the study of a defect (r2SCAN, against HSE06's band edges) run on orthorhombic Cu2 Se3 Si1 (No. 44), interstitial H finished: E_form (mid-gap Fermi level, growth conditions favoring the defect) = 1.59 eV
the study of a defect (r2SCAN, against HSE06's band edges, with one trapped carrier's self-interaction removed) run on trigonal ordered In₁.₅Al₀.₅Se₀.₅S₂.₅ (No. 144), Zn replacing Al finished: E_form (mid-gap Fermi level, growth conditions favoring the defect) = 0.76 eV